First-principles data

Task: estimate the DFT-PBEsol result for AlCuSeTe (#9).
Answer: computed max. energy gap near EF 0.982 eV and computed E_LUMO − E_HOMO 0.982 eV

Task: estimate the DFT-HSE06 result for a (110) film of Co2PtAl3 (about 8 Å thick (on the ordered crystal's own axes), with Ga for the outermost Al) (remark: doubtful).
Answer: work function 4.78 eV

Q: What does DFT-PBEsol give for the (0001) surface of Mo3Ti4 (#166) (12.8-Å-thick slab)?
A: The work function is 4.05 eV.

Q: What does SCAN+rVV10 give for a neutral In vacancy (site 2 of 5) in Ag3In5Sn (Cm) (27-atom cell, from the pure elements) (remark: doubtful: it includes the strain energy of another functional's geometry)?
A: The energy of formation is 0.52 eV.

Task: estimate the SevenNet-l3i5 (machine-learned potential) result for InPbCsBrCl5 (#1).
Answer: bulk modulus B0 8 GPa

Task: estimate the DFT-HSE06 result for RbAgHgTe2 (C2/m).
Answer: computed Eg^dir 0.886 eV and reciprocal of the direction-averaged inverse hole effective mass 0.286 m_e

Task: estimate the DFT-r2SCAN result for a B dopant on a N site (site 4 of 4) in NbTa7N4 (#156) (1 of 16 replaced).
Answer: unit-cell parameter a 3.090 Å, length of lattice vector c 19.54 Å, avg. dopant–NN distance (6 neighbors) 2.191 Å and atomic volume change ΔΩ/Ω0 0.473 %

Task: estimate the DFT-PBEsol result for the (110) surface of AuY2P2O (#12) (3.8-Å-thick slab).
Answer: IP 5.24 eV

Q: What does DFT-r2SCAN give for a Bi dopant on a Te site (next to 6 Pb) in SnPbSeTe (#166) (1 of 8 replaced)?
A: The unit-cell parameter a is 4.421 Å, the length of lattice vector c is 43.51 Å, the avg. dopant–NN distance (6 neighbors) is 3.178 Å and the atomic volume change ΔΩ/Ω0 is -0.672 %.

Task: estimate the DFT-r2SCAN result for Sc9ZrIn2 (P4/mmm).
Answer: unit-cell parameter a 4.520 Å and length of lattice vector c 13.84 Å

Q: What does BEEF-vdW give for half-Heusler RhTiSb?
A: The formation energy is -0.76 eV per atom.

Task: estimate the DFT-r2SCAN result for a Ge dopant on an Al site in Al4CuMo (#139) (1 of 16 replaced).
Answer: density of states within about 0.4 eV of the Fermi energy 0.195 states/eV per atom